First-principles data

At the GGA-PBEsol level, La₄PdAg₃ in P4/mmm shows a B0 of 61 GPa. According to GGA-PBEsol, CrPt₁₂Pd₃ in P4/mmm has a B0 of 267 GPa. According to GGA-PBEsol, RuRh₂Pt in P4mm has a B0 of 302 GPa. At the r²SCAN level, LaPtSiGe in Amm2 shows a B0 of 115 GPa. At the PET-MAD-S 1.6+D3(BJ) (machine-learned potential) level, Fr₃YLu₂S₆ in C2/m shows a B0 of 45 GPa. At the PET-MAD-S 1.6 (machine-learned potential) level, Ti3Cu4Si2 in P-62m shows a B0 of 146 GPa. According to HSE, RbAg₃Te₂ in C2/m has a B0 of 9 GPa. According to SevenNet-0 (machine-learned potential), Zr₃PtNi₂Zn₃ in P6̄2m has a B0 of 140 GPa. According to PET-OMAD-S (machine-learned potential), Al2InB3P3Sb3 in P31m has a B0 of 83 GPa. At the r²SCAN level, Mg3CdS3Se in Pmmm shows a B0 of 78 GPa. According to PET-OMat-S+D3(BJ) (machine-learned potential), In₂Ga₆Se₇S in Cm has a B0 of 29 GPa. According to MACE-MPA-0 (machine-learned potential), Co2NiPd5 in P2/m has a B0 of 167 GPa.